Simulation summary

| formula | space group | system | theory | result |
|---|---|---|---|---|
| MgAl2GeN4 | I-42m | - | r2SCAN | a 4.498 Å; lattice parameter c 8.720 Å; density ρ 3.895 g/cc; mean nearest-neighbour distance 1.900 Å; minimum first-shell coordination distance d_min of N 1.870 Å; maximum first-shell bond length around nitrogen 2.054 Å |
| Na2GeMoN4 | I-4 | +1.6% axial strain in the [001] direction | r2SCAN | a 5.204 Å; lattice parameter c 8.389 Å; density ρ 3.955 g/cc; mean nearest-neighbour distance 2.001 Å; minimum first-shell coordination distance d_min of Ge 1.845 Å; maximum first-shell bond length around germanium 1.845 Å |
| TaNbPd | P4/nmm | - | r2SCAN | a 3.289 Å; lattice parameter c 9.384 Å; density ρ 12.44 g/cc; mean nearest-neighbour distance 2.746 Å |
| CuAlSnSe4 | I-4 | - | HSE06 | a 5.661 Å; lattice parameter c 11.11 Å; density ρ 4.900 g/cc; mean nearest-neighbour distance 2.435 Å |